First-principles data

## Co(H$_{3}$PO$_{4}$)$_{2}$(H$_{2}$PO$_{4}$)$_{2}$ (space group P$\bar{1}$)
r²SCAN+U+rVV10 results
bulk modulus B$_{0}$: 36 GPa

## Er$_{2}$CoGe$_{2}$ (space group C2/m)
r²SCAN results
bulk modulus B$_{0}$: 97 GPa

## Y4MgZn2Ga (space group R-3m)
r²SCAN results
bulk modulus B$_{0}$: 60 GPa

## Ti$_{3}$Ge (space group I$\bar{4}$)
r²SCAN results
bulk modulus B$_{0}$: 127 GPa

## SrPt6Al12 (space group R-3m)
r²SCAN results
bulk modulus B$_{0}$: 123 GPa

## SrLa2Te4 (space group I-42d)
r²SCAN+rVV10 results
bulk modulus B$_{0}$: 48 GPa

## Ag2SnTeS2 (space group Imm2)
r²SCAN+rVV10 results
bulk modulus B$_{0}$: 52 GPa

## Ca$_{4}$Mg$_{3}$Zn (space group P4/mmm)
r²SCAN results
bulk modulus B$_{0}$: 28 GPa